{"formula": "Zr3BN5", "sg": "C2/m, #12", "xc": "r²SCAN", "volume [Å^3/atom]": 11.8}
{"formula": "CaB2TeO6", "sg": "P-1", "xc": "r²SCAN", "ΔHf [eV per atom]": -2.32}